The 193Ir Mössbauer spectrum of SrIrIn<sub>4</sub> in Pmma, no. 51 was studied in r2SCAN, where its Ir quadrupole splitting equals 0.23 mm/s, its V<sub>zz</sub> at the Ir nucleus equals 1.32 ×10²¹ V/m² and its asymmetry parameter of the electric field gradient at Ir equals 0.87.

Ca2H3Br in P-3m1 (at 300 K) was studied in r2SCAN, where its frequency at 90% cumulative lattice thermal conductivity equals 233 1/cm.

Mg2Ir5GaSi2 in P4/mbm was studied in r2SCAN, where its visible light transmittance of a 10 nm film equals 29 %.

SrNb<sub>2</sub>O<sub>4</sub> in Pbcm, no. 57 was studied in r²SCAN with spin–orbit coupling, where its undoped conductivity σ along lattice vector a divided by scattering time τ at 600 K equals 1.8e-05 ×10¹⁸ per Ω m s, its σ<sub>bb</sub>/τ at zero doping and T = 600 K equals 1.7e-05 ×10¹⁸ per Ω m s and its undoped electrical conductivity over relaxation time along the c axis at 600 K equals 1.8e-05 ×10¹⁸ per Ω m s.

Within r²SCAN with spin–orbit coupling, Na3MnGa3O8 in R-3m is found to have an orbital magnetic moment of manganese with spins along [−0.04 −0.09 1] of -0.013 μ_B and a Mn orbital moment for magnetization along the a axis of -0.011 μ_B.

Within r2SCAN, BaU<sub>2</sub>S<sub>5</sub> in I4/mcm, no. 140 is found to have a μ_0M_s of 0.24 T.

Within GW (G₀W₀@r²SCAN), Cu2InGaSe4 in I-4 is found to have a calculated smallest direct gap of 0.92 eV, a bandgap calculated with spin–orbit coupling (SOC) of 0.89 eV and a calculated smallest direct gap including spin–orbit coupling (SOC) of 0.89 eV.

CsPoF<sub>6</sub> in R-3m, no. 166 was studied in r²SCAN shifted to the HSE06 gap, where its calculated optical absorption onset relative to E<sub>g</sub> equals 0.06 eV, its direct absorption onset at α = 10 μm⁻¹ equals 1.73 eV and its ideal solar cell efficiency for a 0.5 μm thick absorber with direct absorption only equals 6.6 %.

AuSn2SeS3 in R-3m was studied in r²SCAN+rVV10, where its V<sub>zz</sub> at the Au nucleus equals 42.2 ×10²¹ V/m², its asymmetry parameter of the electric field gradient at Au equals 0.00, its magnitude of e²qQ/h at the Au site equals 558 MHz and its maximum gold nuclear quadrupole resonance (NQR) frequency equals 279 MHz.

Pt<sub>5</sub>SiSb in P4/mmm, no. 123 was studied in r2SCAN, where its V<sub>zz</sub> at the Si nucleus equals 0.34 ×10²¹ V/m².

Holes in inverse perovskite Sr<sub>3</sub>GeO in Pnma, no. 62 was studied in r²SCAN with spin–orbit coupling (remark: The undoped crystal's own electrons and holes change the coefficient by 10 μV/K or more up to 10¹⁸ per cm³ at 600 K and up to 10¹⁹ at 900 K, and the second set's often at heavier doping and lower temperature too. Those values hang on the gap, and on giving electrons and holes the same relaxation time. r2SCAN usually makes a gap too narrow. HSE06 gives these bands a gap of 0.70 eV), where its maximum power factor divided by relaxation time at 900 K equals 32 ×10¹⁰ W/(m K² s).

O on N's site in Ba2GaGeN in P21/m (in the growth that favours it most) was studied in r²SCAN+rVV10 with HSE06 band edges (remark: further charges may be stable), where its ΔH<sub>f</sub> (E<sub>F</sub> = E<sub>VBM</sub> + E<sub>g</sub>/2) equals 0.29 eV.

Cr incorporated on the Ti sublattice (Cr<sub>Ti</sub>) in Pb<sub>2</sub>Ti<sub>3</sub>O<sub>8</sub> in C2/m, no. 12 (site 4h at 0 0.26 0.5, in the growth that favours it most) was studied in r²SCAN+rVV10 with HSE06 band edges, where its ΔH<sub>f</sub> (E<sub>F</sub> = E<sub>VBM</sub> + E<sub>g</sub>/2) equals -0.20 eV.

Na<sub>2</sub>Ti<sub>6</sub>O<sub>13</sub> in C2/m, no. 12 (on the r2SCAN structure) was studied in G₀W₀@HSE06, where its calculated smallest direct gap equals 5.18 eV. As measured, it has a band gap of 3.5 eV (powder).

An O vacancy (V<sub>O</sub>) in InNbO<sub>4</sub> in C2/m, no. 12 (site 4i at 0.13 0 0.99) was studied in r²SCAN with HSE06 band edges, where its unpaired electron count at charge -2 equals 2.

Within DD-RSH-CAM, a Ba vacancy (V<sub>Ba</sub>) in BaSc<sub>2</sub>Si<sub>3</sub>O<sub>10</sub> in P2<sub>1</sub>/m, no. 11 is found to have an E(2+/+) - E<sub>VBM</sub> of 1.68 eV.

Within r2SCAN, Ba<sub>3</sub>Sr<sub>3</sub>NbO<sub>8</sub> in R-3m, no. 166 is found to have a V<sub>zz</sub> at the Ba nucleus of -18.3 ×10²¹ V/m², an asymmetry parameter of the electric field gradient at Ba of 0.71, a magnitude of e²qQ/h at the Ba site of 104 MHz, a maximum barium nuclear quadrupole resonance (NQR) frequency of 56.5 MHz, a V<sub>zz</sub> at the Sr nucleus of 9.50 ×10²¹ V/m² and an asymmetry parameter of the electric field gradient at Sr of 0.13.

TiFeGa<sub>5</sub> in P4/mmm, no. 123 was studied in r²SCAN with spin–orbit coupling, where its anisotropy constant K equals -0.44 MJ/m³ and its magnetic anisotropy ΔE equals -0.29 meV per magnetic atom.

InTaO<sub>3</sub> in C2/m, no. 12 was studied in r²SCAN with spin–orbit coupling, where its intrinsic S(900 K) along the σ<sub>max</sub> axis equals -817 uV/K, its thermoelectric power of the undoped crystal along its second-best conducting axis at 900 K equals 33 uV/K and its S (undoped, third-best conducting axis, 900 K) equals -925 uV/K.

Within r²SCAN+rVV10, Sr<sub>2</sub>Pd<sub>4</sub>AuBi<sub>3</sub> in P-4m2, no. 115 is found to have a V<sub>zz</sub> at the Au nucleus of 12.3 ×10²¹ V/m² and an asymmetry parameter of the electric field gradient at Au of 0.00.

Within r²SCAN+U, Co3Cr3Te2O16 in Cm is found to have an E<sub>VBM</sub> − E<sub>VBM</sub>(opposite spin) of 0.61 eV and an absolute difference between majority- and minority-spin CBM energies of 1.36 eV.

CrMnRh<sub>2</sub> in P4/mmm, no. 123 was studied in r²SCAN with spin–orbit coupling, where its anisotropy constant K equals -1.13 MJ/m³ and its magnetic anisotropy ΔE equals -0.19 meV per magnetic atom.

Within r²SCAN with HSE06 band edges, W on Zn's site in ZnInGaO4 in R3m (in the growth that favours it most) (remark: further charges may be stable) is found to have a formation energy at the VBM for charge state +4 of -8.76 eV and a formation energy at the VBM for charge state +3 of -6.52 eV.

the Bi<sub>2</sub>Te<sub>2</sub>S/PdS<sub>2</sub> vdW heterojunction was studied in r²SCAN+rVV10, where its interface dipole Δ equals -0.039 eV.

An interstitial H atom (H<sub>i</sub>) in Cu<sub>3</sub>VTe<sub>3</sub>S in R3m, no. 160 was studied in HSE06, where its E(0/−) - E<sub>VBM</sub> equals 0.85 eV and its E<sub>CBM</sub> - E(0/−) equals 0.20 eV.

Within r2SCAN, Zr<sub>72</sub>Al<sub>28</sub> glass (remark: a learned potential made the glass) is found to have a Young's modulus of 84.509 GPa.

Within HSE06 with spin–orbit coupling, electrons in Ag8Te3Se in P1 is found to have a maximum PF/τ at 900 K with a Seebeck coefficient of at least 100 μV/K in magnitude of 8.9 ×10¹⁰ W/(m K² s).

Within r2SCAN, a neutral Y vacancy (V<sub>Y</sub>) in SrY<sub>2</sub>Si<sub>3</sub>O<sub>10</sub> in P2<sub>1</sub>/m, no. 11 (Y-rich) is found to have a formation energy of the unrelaxed defect of 16.80 eV.

Electrons in Pb<sub>2</sub>ZrTiO<sub>6</sub> in I4mm, no. 107 was studied in HSE06 with spin–orbit coupling, where its thermoelectric power at 600 K and a carrier density of 1e+18 cm⁻³ equals -454 uV/K, its thermoelectric power at 600 K and a carrier density of 1e+19 cm⁻³ equals -261 uV/K, its thermoelectric power at 600 K and a carrier density of 1e+20 cm⁻³ equals -108 uV/K and its thermoelectric power at 600 K and a carrier density of 1e+21 cm⁻³ equals -80 uV/K.

Holes in Cu<sub>2</sub>MgSiSe<sub>4</sub> in I-42m, no. 121 was studied in HSE06 with spin–orbit coupling, where its maximum power factor divided by relaxation time at 300 K equals 12 ×10¹⁰ W/(m K² s), its maximum power factor divided by relaxation time at 600 K equals 44 ×10¹⁰ W/(m K² s) and its maximum power factor divided by relaxation time at 900 K equals 76 ×10¹⁰ W/(m K² s).

La<sub>2</sub>Ir<sub>2</sub>Al in Immm, no. 71 was studied in r2SCAN, where its V<sub>zz</sub> at the Ir nucleus equals 32.4 ×10²¹ V/m² and its asymmetry parameter of the electric field gradient at Ir equals 0.85.

Within HSE06, BiCoF6 in P-1 is found to have a highest F on-site moment magnitude within atom-centered spheres of 0.13 μ_B.